Sr$_{2}$RhPt$_{3}$Bi$_{4}$ [P$\bar{4}$m2] by r2SCAN+rVV10 -> unscreened intraband plasma energy 3.93 eV, smallest eigenvalue of the unscreened plasma frequency tensor 2.26 eV, energy of the lowest-lying plasmon 12.06 eV, Q$_{LSP}$ (−ε′/ε″) at 633 nm 0.14, solar absorptivity of the opaque material 44 %, T$_{lum}$ (film thickness 10 nm) 39 %
BaAu4In3 [P4/mmm] by r2SCAN -> unscreened intraband plasma energy 5.11 eV, smallest eigenvalue of the unscreened plasma frequency tensor 4.02 eV, energy of the lowest-lying plasmon 9.64 eV, Q$_{LSP}$ (−ε′/ε″) at 633 nm 1.1, solar absorptivity of the opaque material 27 %, T$_{lum}$ (film thickness 10 nm) 25 %
Sc$_{5}$Co$_{4}$In [P4/mmm] by r2SCAN -> unscreened intraband plasma energy 3.75 eV, smallest eigenvalue of the unscreened plasma frequency tensor 2.97 eV, energy of the lowest-lying plasmon 13.35 eV, solar absorptivity of the opaque material 50 %, T$_{lum}$ (film thickness 10 nm) 26 %, hyperbolic bandwidth 0.00 eV
BaCaAu2In [I-4m2] by r2SCAN -> unscreened intraband plasma energy 3.80 eV, smallest eigenvalue of the unscreened plasma frequency tensor 3.40 eV, energy of the lowest-lying plasmon 8.91 eV, Q$_{LSP}$ (−ε′/ε″) at 633 nm 0.63, solar absorptivity of the opaque material 39 %, T$_{lum}$ (film thickness 10 nm) 40 %
ZrSi (zirconium monosilicide) [Pnma] by r2SCAN -> unscreened intraband plasma energy 2.60 eV, smallest eigenvalue of the unscreened plasma frequency tensor 2.30 eV, energy of the lowest-lying plasmon 18.21 eV, solar absorptivity of the opaque material 45 %, T$_{lum}$ (film thickness 10 nm) 27 %, hyperbolic bandwidth 0.00 eV
Sn$_{4}$As$_{3}$ [R$\bar{3}$m] by r2SCAN+rVV10 -> unscreened intraband plasma energy 5.18 eV, smallest eigenvalue of the unscreened plasma frequency tensor 3.87 eV, energy of the lowest-lying plasmon 15.72 eV, Q$_{LSP}$ (−ε′/ε″) at 633 nm 0.41, solar absorptivity of the opaque material 28 %, T$_{lum}$ (film thickness 10 nm) 8 %
Ca$_{5}$MgZn [P4/mmm] by r2SCAN -> unscreened intraband plasma energy 2.95 eV, smallest eigenvalue of the unscreened plasma frequency tensor 2.48 eV, energy of the lowest-lying plasmon 9.37 eV, Q$_{LSP}$ (−ε′/ε″) at 633 nm 1.4, solar absorptivity of the opaque material 33 %, T$_{lum}$ (film thickness 10 nm) 53 %
Ru2TiGa [P4/mmm] by r2SCAN -> unscreened intraband plasma energy 4.98 eV, smallest eigenvalue of the unscreened plasma frequency tensor 4.42 eV, energy of the lowest-lying plasmon 13.28 eV, solar absorptivity of the opaque material 46 %, T$_{lum}$ (film thickness 10 nm) 14 %, hyperbolic bandwidth 0.00 eV